DFT results

LDA run on Sr₄Bi₂O (I4/mmm) finished: minimum optical phonon frequency ω_min at the Γ point (imaginary modes negative) = 45.67 cm⁻¹
LDA run on HfTaC2 (P4/mmm) finished: minimum optical phonon frequency ω_min at the Γ point (imaginary modes negative) = 166.9 cm⁻¹
MACE-MPA-0 (machine-learned potential) run on AlTaN₂O (Fmmm) finished: minimum optical phonon frequency ω_min at the Γ point (imaginary modes negative) = -353.8 cm⁻¹
PBE run on argutite (GeO₂), +1.5% equibiaxial strain in (110) finished: minimum optical phonon frequency ω_min at the Γ point (imaginary modes negative) = 160.1 cm⁻¹
SevenNet-l3i5 (machine-learned potential) run on GeSi₂C₂Sn (P3m1) finished: minimum optical phonon frequency ω_min at the Γ point (imaginary modes negative) = 62.09 cm⁻¹
PBE run on Al₂Pb (Fm-3m) finished: minimum optical phonon frequency ω_min at the Γ point (imaginary modes negative) = 148.7 cm⁻¹
PET-MAD-S 1.6 (machine-learned potential) run on SnSi2O6 (C2), +1.5% uniaxial strain along [100] finished: minimum optical phonon frequency ω_min at the Γ point (imaginary modes negative) = 110.0 cm⁻¹
MACE-MPA-0 (machine-learned potential) run on CrPO₂S₂ (Cmmm) (remark: doubtful: it relaxed to a cell whose proportions differ from the given one's by over 8%) finished: minimum optical phonon frequency ω_min at the Γ point (imaginary modes negative) = 96.76 cm⁻¹
PBE run on FeAg₃ (Pm-3m), cell parameters taken from AlAg₃ finished: minimum optical phonon frequency ω_min at the Γ point (imaginary modes negative) = 95.85 cm⁻¹
MS2 run on wurtzite GaAs, +2.4% strain applied along the [0001] axis finished: minimum optical phonon frequency ω_min at the Γ point (imaginary modes negative) = 58.53 cm⁻¹
PET-OMAD-S (machine-learned potential) run on Y₂Sc₃AlN₆ (Cm) finished: minimum optical phonon frequency ω_min at the Γ point (imaginary modes negative) = 76.75 cm⁻¹
SevenNet-l3i5 (machine-learned potential) run on Sr₂HfZrO₆ (I4/m) finished: minimum optical phonon frequency ω_min at the Γ point (imaginary modes negative) = -89.34 cm⁻¹